formula; symmetry; system; method; magnetization M [μ_B/atom]
Fe2CoPt3; -; (010)-oriented film, t_film ≈ 11 Å, surface ∥ parent {110}_tet, Cu replacing the outermost Fe; DFT (PBEsol); 1.25
(010) NaTmS2O8 surface; P21/m, #11; slab thickness = 10.3 Å; HISS; 0.17